Compound; Method; Remark; Result
an adatom of Cr on free-standing monolayer 2H-WSe2; rev-vdW-DF2; -; most stable charge with Fermi level in mid gap 0.00 e
As_P in free-standing monolayer phosphorene; dielectric-dependent range-separated hybrid r2SCAN; -; "most stable charge with Fermi level in mid gap 0.00 e; only stable charge 0.00 e"
Al_B–V_N complex in free-standing monolayer h-BN; rev-vdW-DF2; -; most stable charge with Fermi level in mid gap 0.00 e
N on S's site beside N on S's site across the layer in free-standing monolayer 2H-WS2; rev-vdW-DF2; -; most stable charge with Fermi level in mid gap 0.00 e
vacancy–substitutional complex V_S–Ru_Mo in a freestanding 2H-MoS₂ sheet; HSE06; -; "most stable charge with Fermi level in mid gap 0.00 e; highest stable charge 1 e; lowest stable charge -1 e"
an adatom of Sb on free-standing monolayer 2H-MoSe2; HSE06; -; "most stable charge with Fermi level in mid gap 0.00 e; highest stable charge 1 e; lowest stable charge 0.00 e"
Na adatom on free-standing monolayer 2H-MoTe₂; dielectric-dependent range-separated hybrid r2SCAN; a charge is only barely stable; "most stable charge with Fermi level in mid gap 1 e; highest stable charge 1 e; lowest stable charge -1 e"
Cl adsorbed on free-standing monolayer 1T-HfS₂; rev-vdW-DF2; -; most stable charge with Fermi level in mid gap -1 e
chlorine atom replacing sulfur in a free-standing 1T-ZrS₂ monolayer; r2SCAN+rVV10; -; most stable charge with Fermi level in mid gap 1 e
V_Sn in free-standing monolayer SnSe (puckered); r2SCAN+rVV10; -; most stable charge with Fermi level in mid gap -2 e
an adatom of Bi on free-standing monolayer GaS; rev-vdW-DF2; -; most stable charge with Fermi level in mid gap 0.00 e
free-standing Janus MoSSe ML (2H) containing W at one Mo site; dielectric-dependent range-separated hybrid r2SCAN; -; "most stable charge with Fermi level in mid gap 0.00 e; only stable charge 0.00 e"